Computed values

DD-PBE0 on HSE06 geometries gives Be at the Si position adjacent to F at the C position (Be$_\text{Si}$–F$_\text{C}$) in 4H-silicon carbide [P6$_{3}$mc, no. 186] (4H polytype, charge 0, spin 1/2, on the hexagonal site of Si and the quasi-cubic site of C, about C1 symmetry, nucleus: C with 4 Si at 1.88 to 1.89 Å, 4.6 Å from the atom with the most spin) (remark: this charge is never the stable one) a ¹³C Fermi contact term a of 17.5 MHz, an anisotropic ¹³C HFC A$_{aniso}$ (A∥ = A$_{iso}$ + 2A_aniso) of 1.32 MHz and a Voronoi atomic spin population ρ of 0.015 electrons.
PBEsol on HSE06 geometries gives Al on C's site next to interstitial C in C [Fd-3m] (charge 0, spin 1/2, about C1 symmetry, nucleus: C with 4 C at 1.48 to 1.60 Å, 2.16 Å from the atom with the most spin) a ¹³C Fermi contact term a of 56.6 MHz, an anisotropic ¹³C HFC A$_{aniso}$ (A∥ = A$_{iso}$ + 2A_aniso) of 5.60 MHz and a Voronoi atomic spin population ρ of 0.044 electrons.